Task: estimate the DFT-HSE06 result for orthorhombic Ba4Pd4Te3Se in Imm2.
Answer: BaPdTe–BaPdSe mixing energy (P63/mmc endmembers as reference) 6.997 meV/atom